DFT results

orthorhombic MgIr3Al2 (space group Cmmm, orthorhombic), Ir-193 Moessbauer spectrometry by r2SCAN -> mean isomer shift δ with respect to metallic iridium -0.40 mm/s
monoclinic Ca2Mg3Zn4 (space group C2/m, monoclinic) by r2SCAN -> reflectivity for light of wavelength 450 nm 68 %, reflectivity for light of wavelength 550 nm 75 %, reflectivity for light of wavelength 633 nm 78 %, reflectivity for light of wavelength 650 nm 78 %